DFT results

With DFT (r2SCAN), we obtain for Sr2CdWO6 (R-3) a formation energy of -2.62 eV per atom.
With DFT (r2SCAN), we obtain for EuV2Os4Si2 (I4/mmm) a formation energy of -0.50 eV per atom.
With DFT (PBE), we obtain for Ba2OsH6 (Fm-3m) a formation energy of -0.54 eV per atom.
With r2SCAN+rVV10, we obtain for Ag2CuSbS3 (Cc) a formation energy of -0.21 eV per atom.
With DFT (r2SCAN), we obtain for AgCrSe2 (P63mc) a formation energy of -0.58 eV per atom.
With r2SCAN+U, we obtain for Ba2MnRuO6 (I4/mmm) a formation energy of -2.33 eV per atom.
Calculations on (P4S4)(NH3)2 (P1) with r2SCAN+D4 yield a formation energy of -0.24 eV per atom.
In experiments on NaVO3 (C2/c), the formation enthalpy is -1147.7 kJ/mol (298 K). With r2SCAN+U, we obtain for alpha-NaVO3 (C2/c) a formation energy of -2.39 eV per atom.